Simulation summary

## GeSi3 (P-4m2), W on Ge's site, an ordered alloy
r2SCAN meta-GGA results
closest tungsten–silicon distance, charge state 0: 2.45 Å
off-center distance of the W dopant, charge state 0: 0.03 Å
closest tungsten–silicon distance, charge state -1: 2.40 Å
off-center distance of the W dopant, charge state -1: 0.03 Å